According to r2SCAN meta-GGA, the Au6 Cr1 Pd2 (001) surface [C2/m] (12.1 Å film) (remark: not the ground state) has a work function of 5.10 eV. According to HSE06 hybrid DFT, La2 Sr1 [I4/mmm] has a calculated VBM–CBM gap of 0.00 eV. According to DFT (PBEsol), the Mg2 O8 Si3 (110) surface [C2/m] (14.2 Å film) has a γ_surf of 1.40 J/m². According to DFT (PBEsol), a neutral Hf-on-Fe antisite (16-fold site) in HfFe5 [F-43m] (24-atom cell, Fe-rich) has an energy of formation of -0.12 eV.